We ran transition-state theory on HSE06-D3(BJ)//r²SCAN+rVV10 on the reaction O-H* + Hf(MeCp)2Me2 → O-Hf(MeCp)2Me* + CH4 (Hf(MeCp)2Me2 = dimethylbis(methylcyclopentadienyl)hafnium) at a full inhibitor layer of bis(dimethylamino)dimethylsilane (bound by SiMe2(NMe2)2 + H* → SiC4H12N* + C2H7N; 2.1 per nm²), less one molecule per cell, on amorphous SiO2 with 4.1 OH/nm² (1.45 nm² cell, gas at 10 Pa) (remark: not checked against measurements; one patch of a glass that a learned potential made; the reference layer relaxed to a lower form; the slab has a lower form; with estimated vibrations) and found that its log10 of the net rate per site in s⁻¹ at 150 °C, ignoring competing reactions is -2.1, its log10 of the net rate per site in s⁻¹ at 250 °C, ignoring competing reactions is -2.2 and its log10 of the net rate per site in s⁻¹ at 350 °C, ignoring competing reactions is -2.2.

We ran HSE06 on r²SCAN geometries on an In atom (bonded to 5 O at 2.07 to 2.22 Å) in a-InGaZnO4 (low density, 5.24 g/cc) (defect-free, quenched sample 8) (remark: such values missed their lab check, which had only other elements; a learned potential made the glass) and found that its ¹¹⁵In quadrupole coupling C_Q (eQV_zz/h) is 264 MHz.

We ran ωB97M-V/SMD//B3LYP-D4 with no outer waters on the aqueous equilibrium [Ag(NH3)2]⁺ + NH3 ⇌ [Ag(NH3)3]⁺ (remark: this method missed its lab check; the method's mean absolute error on like measurements is 8.1 log units) and found that its decadic logarithm of the complexation constant at 25 °C is -1.2 and its standard Gibbs free energy of reaction at 25 °C is 7.1 kJ/mol.

When the reaction Ni(EtCp)2* → Ni(cyclo[C(CHCH3)CHCHCHCH])(EtCp)* + H* on Ni/Si-terminated NiSi(111) is calculated with harmonic transition-state theory on r²SCAN+rVV10//rev-vdW-DF2 (remark: the same calculation in rev-vdW-DF2 missed its lab check on barriers), the log₁₀ of the forward rate constant k_f (s⁻¹) at 200 °C is 4.3, the log₁₀ of the forward rate constant k_f (s⁻¹) at 300 °C is 6.0, the log₁₀ of the forward rate constant k_f (s⁻¹) at 400 °C is 7.2, the log10 of the backward rate constant in site⁻¹ s⁻¹ at 300 °C and unit coverages is -10.3 and the common logarithm of the reaction probability per molecule striking the surface from the gas at 300 °C is 0.0.